Task: estimate the r2SCAN+rVV10 result for C6H8BrN3O2 (P21/c).
Answer: avg. Bader charge (C) 0.45 e, avg. Bader charge (H) 0.10 e, avg. Bader charge (O) -0.52 e, avg. Bader charge (N) -0.76 e and avg. Bader charge (Br) -0.18 e

Q: What does r2SCAN give for Sr2ZnGa3 (Cm)?
A: The avg. Bader charge (Sr) is 1.31 e, the avg. Bader charge (Zn) is -0.47 e and the avg. Bader charge (Ga) is -0.71 e.

Q: What does r2SCAN give for Ga3Y (R-3m)?
A: The avg. Bader charge (Y) is 1.54 e and the avg. Bader charge (Ga) is -0.51 e.

Q: What does r2SCAN give for ScAsTe (P4/nmm)?
A: The avg. Bader charge (Sc) is 1.63 e, the avg. Bader charge (As) is -0.63 e and the avg. Bader charge (Te) is -1.00 e.

Q: What does r2SCAN+rVV10 give for PbAg2Rb3Cl9 (P-3m1)?
A: The avg. Bader charge (Rb) is 0.89 e, the avg. Bader charge (Ag) is 0.78 e, the avg. Bader charge (Pb) is 1.44 e and the avg. Bader charge (Cl) is -0.63 e.

Q: What does r2SCAN+rVV10 give for CsLi2Br3 (Immm)?
A: The avg. Bader charge (Cs) is 0.84 e, the avg. Bader charge (Li) is 0.90 e and the avg. Bader charge (Br) is -0.88 e.

Q: What does r2SCAN give for Ga2Zn2Ca3 (Pbcm)?
A: The avg. Bader charge (Ca) is 1.32 e, the avg. Bader charge (Zn) is -0.68 e and the avg. Bader charge (Ga) is -1.30 e.

Q: What does r2SCAN give for PtAgAu2 (Cm)?
A: The avg. Bader charge (Pt) is -0.18 e, the avg. Bader charge (Ag) is 0.29 e and the avg. Bader charge (Au) is -0.05 e.

Q: What does r2SCAN give for CuPdNb2 (P4/mmm)?
A: The avg. Bader charge (Nb) is 0.77 e, the avg. Bader charge (Pd) is -1.05 e and the avg. Bader charge (Cu) is -0.48 e.

Q: What does r2SCAN+rVV10 give for Pb3Na2Cl8 (C2/m)?
A: The avg. Bader charge (Na) is 0.89 e, the avg. Bader charge (Pb) is 1.31 e and the avg. Bader charge (Cl) is -0.71 e.

Q: What does r2SCAN give for NbHf2ScC4 (P2/m)?
A: The avg. Bader charge (Sc) is 1.73 e, the avg. Bader charge (Hf) is 2.04 e, the avg. Bader charge (Nb) is 1.93 e and the avg. Bader charge (C) is -1.94 e.

Task: estimate the r2SCAN result for Zn2SnF6 (P-31m).
Answer: avg. Bader charge (Zn) 1.51 e, avg. Bader charge (Sn) 1.71 e and avg. Bader charge (F) -0.79 e

Q: What does r2SCAN+U+rVV10 give for W2OF8 (P1)?
A: The avg. Bader charge (W) is 3.11 e, the avg. Bader charge (O) is -1.07 e and the avg. Bader charge (F) is -0.64 e.

Q: What does r2SCAN give for ordered MgIn0.8Al0.2 (P4/mmm)?
A: The avg. Bader charge (Mg) is 1.47 e, the avg. Bader charge (In) is -1.44 e and the avg. Bader charge (Al) is -1.60 e.

Q: What does r2SCAN give for B3AsO6 (C2/c)?
A: The avg. Bader charge (B) is 2.45 e, the avg. Bader charge (As) is 1.94 e and the avg. Bader charge (O) is -1.55 e.

Q: What does r2SCAN give for Pd7Zn3 (C2/m)?
A: The avg. Bader charge (Pd) is -0.23 e and the avg. Bader charge (Zn) is 0.54 e.